With GGA-PBEsol, we obtain for Cu$_{7}$MgGe$_{8}$O$_{24}$ [P2/m, monoclinic] a net spin moment of 0.03 μB/atom.
With r2SCAN+rVV10, we obtain for KNaRuOsO6 [R-3] a shear modulus of elasticity of 35 GPa and an elastic modulus (E) of 92 GPa.
Calculations on Mg$_{2}$ScS$_{3}$ [P$\bar{3}$m1, trigonal] with r2SCAN+rVV10 yield an optical transmission window width above the lowest-energy plasmon of 0.23 eV, an energy width of the hyperbolic regime of 0.91 eV, a C* (CIE L*C*h) of 10, a L* value of 42, a color coordinate a* of -2 and a b* color value (+ yellow, − blue) of -10.
With strained cells' stresses (r2SCAN+rVV10), we obtain for BiSbTe$_{3}$ [R3m, rhombohedral] a P-wave modulus M as provided to AMSET of 56 GPa.